Calculated properties

Crystal; Space group; Case; Theory; Result
scheelite-type LuO4V; -; +1% biaxial strain in the (110) plane; PBEsol; "lowest zone-center optical phonon frequency (negative if imaginary) 106.8 1/cm; relative permittivity ε_r (electronic contribution, averaged over directions) 5.298; polarization-averaged long-wavelength refractive index 2.302"
AlCr2Fe; Pmmm; -2.4% biaxial strain in the (001) plane; PBEsol; lowest zone-center optical phonon frequency (negative if imaginary) 109.0 1/cm